Calculations on Cd8Se3STe4 (Pm, monoclinic) with r2SCAN (remark: doubtful: it includes the strain energy of another functional's geometry) yield an energy of mixing from Cd2SeTe and Cd2STe in the R3m structure of 0.497 meV/atom.